First-principles data

[HSE12s] Sr2Zn2GeSn (P-6m2) (remark: without LO-TO splitting): highest zone-center phonon = 213 cm-1
[LDA] triclinic PdS6Br2 (P-1), -1% [001] uniaxial strain: hole mass (harmonic mean over directions) = 1.303 m_e